{"formula": "clean β-Si3N4(0001) surface", "case": "S atom (bonded to H and C, and to Si of the surface) of intact adsorbed EtSH, coverage 0.67 × 10¹⁴ cm⁻²", "xc": "r2SCAN+rVV10", "remark": "the surface is metastable, as it has a lower form; at best metastable, as a reacted form is lower", "S-H bond distance [Å]": 1.35, "S-C bond distance [Å]": 1.84, "r(S_ads–Si_surf) [Å]": 2.28, "height above the topmost non-hydrogen atom of the adsorbate-free surface [Å]": 1.5}
{"formula": "gaseous ZnBrI⁺", "case": "doublet, cation of: bromoiodozinc", "xc": "ωB97X-D3(BJ)", "zero point energy (ZPE) [eV]": 0.040}
{"formula": "the reaction SiFI* → SiF* + I* on Si-terminated C54-TiSi2(111)", "xc": "r2SCAN+rVV10//rev-vdW-DF2", "remark": "not checked against measurements", "reaction energy E_rxn, non-interacting separate adsorbates [eV]": 0.00}
{"formula": "bare Ir(111) slab", "case": "N atom (in C4H10NSi; bonded to 2 C and Si) of reacted SiH3(NEt2) (split into C4H10NSi (on Ir) and 3 × H (on Ir)), coverage 0.98 × 10¹⁴ cm⁻²", "xc": "RPBE ΔSCF on r2SCAN+rVV10 geometries", "remark": "not checked against measurements; other products may be lower", "core-level N 1s binding-energy shift (relative to N bonded to 2 C and Si in gaseous SiH3(NEt2), after adding the adsorbate-free surface's work function) [eV]": -0.35}
{"formula": "a-InGaZnO (In:Ga:Zn = 2:1:1)", "case": "O atom (bonded to 1 In, 1 Ga and 1 Zn at 1.85 to 2.05 Å), defect-free, melt-quenched sample 7", "xc": "r2SCAN with semicore states", "remark": "such values missed their lab check; a learned potential made the glass; the sign means little, as η is near 1", "¹⁷O quadrupole coupling C_Q (eQV_zz/h) [MHz]": 3.69}
{"formula": "Ni atom at an interstitial site inside a suspended 1T-PtSe2 monolayer", "xc": "rev-vdW-DF2", "remark": "the same atoms are lower as another defect; such values missed their lab check", "transition level ε(+/0) measured from the VBM [eV]": 0.08, "transition level ε(+/0) measured down from the CBM [eV]": 1.23, "CTL (+1/0) w.r.t. vacuum [eV]": -5.78}
{"formula": "reaction TiF4(AsH3)(g) → TiF3(AsH3)(g) + F(g)", "xc": "r2SCAN-D4//ωB97X-D3(BJ)", "remark": "not checked against measurements", "BDE at 0 K [eV]": 5.94}
{"formula": "TiN(111) terminated by a full O overlayer where the next N plane would sit, with one H per three O", "case": "reaction O-H* + Si(nPr)(OMe)3 → O-Si(nPr)(OMe)2* + MeOH (Si(nPr)(OMe)3 = trimethoxy(propyl)silane), supercell area of 0.93 nm²", "xc": "r2SCAN+rVV10", "remark": "this method missed its lab check on barriers", "ΔETS (vs. separated reactants) [eV]": -0.33}
{"formula": "first transition state in the aqueous cleavage of the Si-O bond of Si(OH)3-OZr(OH)3 (a cluster model of a silicate of Zr) by acid hydrolysis with H3O⁺", "case": "3 further explicit waters, etchant at 1 mol/L, associative path; at this point: Si-O forms", "xc": "ωB97M-V/SMD//B3LYP-D4", "Wiberg bond index of the Si–O bond to the leaving group": 0.62, "intrinsic atomic orbital partial charge on the central silicon atom [e]": 1.90, "charge of the departing O atom in the intrinsic atomic orbital basis [e]": -0.84, "Wiberg bond index of the forming Si–O bond": 0.28}
{"formula": "Pca2₁ Hf0.5Zr0.5O2 with 12.5% Al on cation sites, compensated by vacancies on 3.12% of O sites", "case": "(111) film with εxx = εyy = 0% in the film plane, one quasirandom Hf14Zr14Al4O62 supercell, monodomain, index 1 for the long axis, index 3 for the polarization direction relative to fluorite", "xc": "DFT (PBEsol)", "remark": "not checked against measurements; a more distorted form of the stress-free polar phase is lower; linear only in small strains", "second-order elastic constant C11 [GPa]": 295, "second-order elastic constant C22 [GPa]": 354, "second-order elastic constant C33 [GPa]": 341, "second-order elastic constant C23 [GPa]": 115, "second-order elastic constant C13 [GPa]": 94, "second-order elastic constant C12 [GPa]": 118}
{"formula": "reduced-density amorphous InGaZnO4 (ρ = 5.24 g cm⁻³)", "case": "O atom (bonded to 2 In and 1 Zn; 3.92 Å from the defect) at an O vacancy holding one H (charge +1; as H on metal; the missing O was bonded to 2 In, 1 Ga and 1 Zn; nearest metals Ga at 1.8 Å, Zn at 2.0 Å, In at 2.5 Å, In at 3.1 Å and In at 3.7 Å)", "xc": "LAK on r2SCAN geometries", "remark": "such values missed their lab check; a learned potential made the glass", "¹⁷O quadrupole coupling C_Q (eQV_zz/h) [MHz]": 4.67}
{"formula": "substitutional Br at a lattice site 1.9 Å below the ferromagnetic Co(0001) surface", "xc": "r2SCAN+rVV10 on rescaled rev-vdW-DF2 geometries", "remark": "the same calculation in rev-vdW-DF2 missed its lab check on pure metals", "energy to replace cobalt with bromine, using ferromagnetic solid cobalt and gas-phase HBr minus ½ H2 as reservoirs [eV]": 3.66, "solute segregation energy (zero at the corresponding site 4.0 Å deep, negative where this site is more stable) [eV]": 0.24}
{"formula": "adsorbate-free Cu(111) surface", "case": "ordered monolayer of the phosphonic acid C12H24F3O3P (R-PO(OH)2 → RPO3H* + ½ H2, R = 12,12,12-trifluorododecyl)", "xc": "optB88-vdW on rev-vdW-DF2 geometries", "remark": "not checked against measurements; a small difference, which magnifies errors", "reaction energy per additional molecule as coverage goes from 3.04 to 3.64 nm⁻² (negative if favourable) [eV]": -3.2, "reaction energy per additional molecule as coverage goes from 3.64 to 4.55 nm⁻² (negative if favourable) [eV]": -3.1}
{"formula": "gas-phase reaction of Al(CH3)2Cl with (CH3)2NNH2 to form Al(CH3N(CH3)NH)(CH3)2 by proton transfer and HCl elimination", "xc": "ωB97X-D3(BJ)", "ΔSr(T = 298 K, P = 1 bar) [J/(mol K)]": -34.3, "zero-point energy correction to the reaction enthalpy [kJ mol⁻¹]": -12.9}
{"formula": "cubic nickel disilicide", "sg": "Fm-3m, cubic", "case": "off-center Cl on Si's site", "xc": "DFT (PBEsol)", "remark": "not checked against measurements; the real crystal may never be dilute in its defects", "formation energy relative to the most stable Cl site in the extreme Ni-rich limit, where a native defect has zero formation energy [eV]": 0.00, "formation energy relative to the most stable Cl site in the extreme Si-rich limit, where a native defect has zero formation energy [eV]": 0.06, "formation energy relative to the most stable Cl site, at the midpoint of the chemical potential range [eV]": 0.00}
{"formula": "Br2 adsorbed on bare NiAl(110)", "case": "coverage 1.08 per nm², reacted: split into 2 × Br (on Al and Ni), 1 Br-Br bond opened", "xc": "rev-vdW-DF2", "shortest bond from adsorbate Br to surface Al [Å]": 2.53}
{"formula": "silicon (100)-(2×1) with a single hydrogen on each dimer atom", "case": "etch step (*Si)2(*SiH)SiF + HF(g) → (*Si)(*SiH)SiF2 + *SiH (HF breaking the Si-Si back bond), cell area 1.18 nm²", "xc": "r2SCAN+rVV10", "remark": "this method missed its lab check on barriers", "intrinsic barrier from the adsorbed state [eV]": 1.56, "apparent activation barrier relative to the separated reactants [eV]": 1.17, "reverse barrier [eV]": 2.04}
{"formula": "the gas-phase dissociation AlH(vinyl) → AlH + C2H3", "xc": "ωB97M-V//ωB97X-D3(BJ)", "remark": "not checked against measurements", "BDE at 0 K [eV]": 2.20}
{"formula": "fluorosilicate glass (SiOF) with 7 atomic percent fluorine (model composition Si36F8O68)", "case": "reaction Si-O + HF → Si-F + H-O of one molecule with one Si-O bond, lowest value found among bonds of this type", "xc": "PBE0-D3(BJ) on r2SCAN+rVV10 geometries", "remark": "the same calculation in r2SCAN+rVV10 missed its lab check on reaction energies; the glass is a bond-switching model", "ΔE_rxn (vs. free molecule + empty glass, negative = favourable) [eV]": -0.54}
{"formula": "the gas-phase reaction BH2(NEtMe) → BH(NEtMe) + H", "xc": "a collision-limit estimate on PBE0-D3(BJ)", "remark": "not checked against measurements", "upper bound on log10(k∞/s⁻¹) at 200 °C": -30.2, "upper bound on log10(k∞/s⁻¹) at 300 °C": -21.9, "upper bound on log10(k∞/s⁻¹) at 400 °C": -16.1}
{"formula": "amorphous SiO2 with 4.1 OH/nm²", "case": "band of the bend of OH bonded to Si (mixed with the motion of the slab's own bonds; Si-O stretch of OH bonded to Si; the 3rd highest in wavenumber of 4 such; one mode per cell) at the reacting site before the step O-H* + Hf(NEtMe)4 → O-Hf(NEtMe)3* + HNEtMe, simulation cell of 1.5 nm²", "xc": "DFT (PBEsol)", "remark": "not checked against measurements; one small patch, and a learned potential made the glass; less sure, as it couples to atoms that were held", "IR intensity per cell from the dynamic dipole normal to the surface [km/mol]": 55}
{"formula": "a C dangling bond (backed by three Si) with added F near the interface of SiO2 on the polar faces of 4H-SiC", "case": "0.9 Å into the 4H-SiC from interface 2, the C face, (000-1), of 4H-SiC against SiO2", "xc": "HISS", "remark": "one site in one model; the site was built around H, so may be tight; a lower structure may be missing; not checked against measurements", "binding energy of F relative to a free F atom (positive if bound), charge state 0 before and after binding [eV]": 3.35, "F binding energy EB w.r.t. the free atom in the p-type limit (EF at the VBM of 4H-SiC, positive means bound) [eV]": 3.35, "binding energy relative to an isolated F atom with the Fermi level at midgap of 4H-SiC (positive = bound) [eV]": 3.35, "F binding energy Eb (free-atom reference, positive if bound, EF at the 4H-SiC CBM) [eV]": 1.94}
{"formula": "wurtzite AlN with 8.33% Mg and 8.33% Si on the cation sublattice", "case": "(0001) film, 0% biaxial strain, one Al40Mg4Si4N48 SQS", "xc": "r2SCAN meta-GGA", "remark": "the same calculation in r2SCAN+rVV10 missed its lab check", "kt^2 [%]": 6.5}
{"formula": "intermediate in the gas-phase formation of GaH(CH3)2 and AlH2(CH3) from Ga(CH3)3 and AlH3 via ligand exchange", "case": "singlet, with both the reactant and the product bonds", "xc": "ωB97X-D3(BJ)", "Al–C distance (bond formed in the reaction) [Å]": 2.10, "Mayer bond order of the new Al–C bond made by the reaction": 0.67}
{"formula": "aq. HO2⁻ oxidation of SiF3-SiH3 (Si-Si bond, Si cluster model)", "case": "with 3 more explicit water molecules and 1 mol dm⁻³ etchant, oxidation in more than one step, not the most favourable route found", "xc": "PBE0-D3(BJ)/SMD//B3LYP-D4", "remark": "this method missed its lab check", "effective activation Gibbs energy at 25 °C (maximum rise above the lowest preceding minimum, reactants included) [kJ mol⁻¹]": 62.5}
{"formula": "clean RuAl(110) slab", "case": "surface Ru atom (bonded to 6 Al and 4 Ru, and to F of the adsorbate; level with the adsorbate-free surface's top heavy atom) beside intact adsorbed WF6, coverage 1.00 × 10¹⁴ cm⁻²", "xc": "r2SCAN ΔSCF on r2SCAN+rVV10 geometries", "remark": "its lab check passed, but had no case like this; partly dissociated, with a bond stretched by over 18%; its calibration, in a metal, may not carry over; at best metastable, as a reacted form is lower", "BE(Ru 3d5/2) relative to the Fermi edge with single-line experimental calibration [eV]": 278.63}
{"formula": "Ru(cyclo-CCH2CH2CHCHCH2CH2CH)(CO)3* → Ru(CO)3* + cyclo-CCH2CH2CHCHCH2CH2CH* on Ru(0001)", "xc": "harmonic transition-state theory on RPBE//rev-vdW-DF2", "remark": "the saddle is mainly another motion than the bond's breaking", "300 °C reverse rate constant per site at unit coverages, log10(k/s⁻¹)": 8.2}
{"formula": "BH3/fluorinated m-HfO2(-111) (18.3 F nm⁻²)", "case": "molecularly adsorbed at 0.76 per nm²", "xc": "rev-vdW-DF2//r2SCAN+rVV10", "remark": "not checked against measurements; counts from the monomer, though the vapour can be largely dimers; the surface is metastable, as it has a lower form", "E_ads (negative for stable adsorption) [eV]": -0.67}
{"formula": "thermally activated (plasma-free) ALD of Mo3Si on Mo3Si(110) with Si termination, half-cycles in the order MoI4, SiH2I2", "case": "doses: 10 Pa for 2 s then 100 Pa for 10 s, with 5 s purges", "xc": "a mean-field microkinetic model on RPBE//rev-vdW-DF2 (worse than guessing on published processes)", "remark": "this model missed its lab check; growth from the precursor alone may be false; some by-products' volatility is assumed; unlimited, CVD-like growth from an endless supply of gas, off the film's composition; the amount may depend on the film's assumed reach", "net Mo GPC at 200 °C [atoms/nm²]": 38, "net Si GPC at 200 °C [atoms/nm²]": 76}
{"formula": "dissociative attachment process e + SnH(NH2) → H + Sn(NH2)⁻ in the gas phase", "xc": "ωB97M-V//ωB97X-D3(BJ)", "remark": "not checked against measurements", "thermochemical reaction threshold ΔE(0 K) [eV]": 2.18}
{"formula": "cubic tantalum monocarbide", "sg": "Fm-3m, cubic", "case": "molybdenum interstitial migration", "xc": "HSE06 on r2SCAN geometries", "remark": "not checked against measurements; a hybrid on so coarse a k-mesh is unreliable in a metal", "migration energy for three-dimensional diffusion [eV]": 0.58}
{"formula": "orthorhombic scandium monosilicide", "sg": "Cmcm, orthorhombic", "case": "Sc on Si's site paired with one Si vacancy", "xc": "r2SCAN meta-GGA", "remark": "this method missed its lab check on diffusion in compounds; uses lower magnetic states in which it wasn't relaxed", "effective energy of formation of the defect at 300 °C, stoichiometric crystal [eV]": 5.02}